| Crystal | Space group | Case | Functional | Remark | Result |
|---|---|---|---|---|---|
| MgHf4Zn5 | P4/mmm | - | HSE06 hybrid DFT | - | calculated band gap 0.00 eV |
| Ni2Au3CuSn6 | P-3m1 | neutral Au-on-Sn antisite defect (Au_Sn) (site 3 of 3), 36-atom cell, μ_i = μ_i(pure element) | HSE06 hybrid DFT | doubtful: it includes the strain energy of another functional's geometry | formation energy 0.92 eV |